Calculated properties

Within RPBE//r2SCAN+rVV10, the reaction C3H8N* + H2O → NMe3 + OH* at a full inhibitor layer of trimethylamine (bound by NMe3 → C3H8N* + ½ H2; 3.2 per nm²) on bare Ru(0001) (1.57 nm² cell) (remark: r2SCAN+rVV10 missed its lab check on layers' densities and losses) is found to have a transition-state energy relative to the separated reactants of 1.08 eV, a ΔE, separated reactants → adsorbed products of 0.13 eV, a reaction energy including product desorption, relative to the separated reactants of -0.62 eV, a net reaction energy with reactants and products at infinite separation and the surface annealed of -0.89 eV and a ΔE_des (gaseous product) of -0.75 eV.

Within rev-vdW-DF2//r2SCAN+rVV10, the reaction Ru(tmm)(CO)3 → Ru(tmm)(CO)2* + CO (Ru(tmm)(CO)3 = tricarbonyl(trimethylenemethane)ruthenium) at a full inhibitor layer of butanethiol (bound by BuSH + OH* → C4H9S* + H2O; 4.1 per nm²) on a-MoO3 surface (4.1 OH nm⁻²) representing the native oxide of molybdenum (1.46 nm² cell) (remark: not checked against measurements; an unconfirmed saddle; one patch of a glass that a learned potential made) is found to have a transition-state energy relative to the separated reactants of 2.15 eV, an E_a from the adsorbed state of 2.80 eV and a ΔE_TS = E_TS(with inhibitor) − E_TS(without inhibitor), best site on each surface of 1.29 eV.

The reaction [C7H5O2]* + MoCl5 → Cl* + [C7H5O2]MoCl4 at a full inhibitor layer of benzoic acid (bound by PhCOOH + OH* → C7H5O2* + H2O; 3.4 per nm²) on OH-terminated amorphous SiO2 (4.1 OH nm⁻²) (1.45 nm² cell) was studied in r2SCAN+rVV10 (remark: not checked against measurements; one patch of a glass that a learned potential made; the slab has a lower form), where its transition-state energy relative to the separated reactants equals 1.46 eV, its E_a from the adsorbed state equals 2.18 eV, its ΔE, separated reactants → adsorbed products equals -1.03 eV and its reaction energy including product desorption, relative to the separated reactants equals -0.07 eV.

The reaction O-H* + ZnEt2 → O-ZnEt* + C2H6 (ZnEt2 = diethylzinc) at a full inhibitor layer of butanethiol (bound by BuSH + OH* → C4H9S* + H2O; 3.3 per nm²), less one molecule per cell, on OH-terminated amorphous HfO2 (6.7 OH nm⁻²) (1.19 nm² cell) was studied in optB88-vdW//r2SCAN+rVV10 (remark: not checked against measurements; one patch of a glass that a learned potential made), where its transition-state energy relative to the separated reactants equals -0.18 eV, its E_a from the adsorbed state equals 0.61 eV, its ΔE_TS = E_TS(with inhibitor) − E_TS(without inhibitor), best site on each surface equals 0.13 eV, its ΔE, separated reactants → adsorbed products equals -2.08 eV and its reaction energy including product desorption, relative to the separated reactants equals -1.62 eV.

The reaction [C4H9S]* + AlCl3 → Cl* + [C4H9S]AlCl2* at a full inhibitor layer of butanethiol (bound by BuSH → C4H9S* + ½ H2; 6.1 per nm²) on clean tungsten (110) surface (1.48 nm² cell) was studied in rev-vdW-DF2//r2SCAN+rVV10 (remark: not checked against measurements; from a constrained structure, not a true saddle; the top may be a constrained point on the way into the layer), where its transition-state energy relative to the separated reactants equals 2.59 eV.

Within r2SCAN+rVV10, the reaction [C6H5N]H* + Y(MeCp)3 → [C6H5N]Y(MeCp)2* + MeCpH (Y(MeCp)3 = tris(methylcyclopentadienyl)yttrium) at a full inhibitor layer of aniline (bound by aniline → C6H6N* + ½ H2; 4.5 per nm²) on clean TiN(100) surface (1.78 nm² cell) (remark: not checked against measurements; from a constrained structure, not a true saddle) is found to have a transition-state energy relative to the separated reactants of 4.90 eV and an E_a from the adsorbed state of 5.45 eV.

Within optB88-vdW//r2SCAN+rVV10, the reaction [C4H11O3Si]H* + HfCp(NMe2)3 → [C4H11O3Si]Hf(C5H5)(NMe2)2* + HNMe2 (HfCp(NMe2)3 = (cyclopentadienyl)tris(dimethylamido)hafnium) at a full inhibitor layer of butyltrihydroxysilane (bound by Si(nBu)(OH)3 → SiC4H11O3* + ½ H2; 5.4 per nm²), less one molecule per cell, on clean copper (111) surface (1.48 nm² cell) (remark: not checked against measurements; from a constrained structure, not a true saddle; the reference layer relaxed to a lower form) is found to have a transition-state energy relative to the separated reactants of 1.94 eV and an E_a from the adsorbed state of 2.71 eV.

Within r2SCAN+rVV10, the reaction MoO2Cl2 → MoOCl2(H)* + O* (in which the surface's Si-Ge bond parts, with what it took from the surface in brackets) at a full inhibitor layer of (dimethylamino)trimethylsilane (bound by SiMe3(NMe2) + H* → SiC3H9* + C2H7N; 3.3 per nm²), less one molecule per cell, on Si0.5Ge0.5(100) surface in which each Si–Ge dimer has OH on Si and H on Ge, with the OH alternating between the two sides of the row (1.22 nm² cell) (remark: not checked against measurements; a structure isn't fully relaxed; from a constrained structure, not a true saddle; one random arrangement of the alloy) is found to have a transition-state energy relative to the separated reactants of 0.40 eV, an E_a from the adsorbed state of 1.24 eV and a ΔE_TS = E_TS(with inhibitor) − E_TS(without inhibitor), best site on each surface of 0.37 eV.

Within r2SCAN+rVV10, the reaction Mo(C6H6)* + H2 → Mo(H2)* + C6H6 (with further changes of bonds, with the co-reactant's H-H bond parted) on Si(100)-(2×1), with one H on each dimer atom, carrying the product of Mo(C6H6)2 → Mo(C6H6)* + C6H6 (1.18 nm² cell) (remark: not checked against measurements; a lower path may exist; other bonds change too; the precursor's own reaction is doubtful; the products lie above the transition state; the reference surface isn't in its lowest form; the reference surface relaxed to a lower form; the saddle covers only an earlier part of the step) is found to have a transition-state energy relative to the separated reactants of 0.22 eV.

Within optB88-vdW//r2SCAN+rVV10, the reaction N-[C6H12BO2]* + Hf(NMe2)4 → N-Hf(NMe2)3* + [C6H12BO2]NMe2 (Hf(NMe2)4 = tetrakis(dimethylamido)hafnium) at a full inhibitor layer of pinacolborane (bound by HBpin + H* → BC6H12O2* + H2; 1.7 per nm²) on a-Si3N4 surface bearing 4.3 NH2 groups and 4.3 NH groups per nm² (1.16 nm² cell) (remark: not checked against measurements; its edge-sharing tetrahedra may be unusually reactive; one patch of a glass that a learned potential made; the slab has a lower form) is found to have a transition-state energy relative to the separated reactants of 0.89 eV, an E_a from the adsorbed state of 2.07 eV, a ΔE, separated reactants → adsorbed products of 0.21 eV and a reaction energy including product desorption, relative to the separated reactants of -0.34 eV.

The reaction Ru(C5H5)* + H2 → RuH(C5H5)* + H* (with that H on an atom that held the fragment) on amorphous TiO2 with 4.1 OH per nm² after RuCp2 chemisorption by O-H* + RuCp2 → O-Ru(C5H5)* + CpH (1.46 nm² cell) was studied in HSE06-D3(BJ)//r2SCAN+rVV10 (remark: not checked against measurements; a lower path may exist; one patch of a glass that a learned potential made), where its transition-state energy relative to the separated reactants equals 0.79 eV.

Within optB88-vdW//r2SCAN+rVV10, the reaction O-H* + HfCl4 → O-HfCl3* + HCl at a full inhibitor layer of butanethiol (bound by BuSH + OH* → C4H9S* + H2O; 5.8 per nm²), less one molecule per cell, on (0001) facet of hexagonal La2O3 bearing 10.0 hydroxyl (OH) groups per square nanometer (1.20 nm² cell) (remark: not checked against measurements; from a constrained structure, not a true saddle; the slab has a lower form; the surface has many forms, and lower ones may exist; the true top may be higher) is found to have a transition-state energy relative to the separated reactants of -0.01 eV, an E_a from the adsorbed state of 0.74 eV and a ΔE_TS = E_TS(with inhibitor) − E_TS(without inhibitor), best site on each surface of 2.30 eV.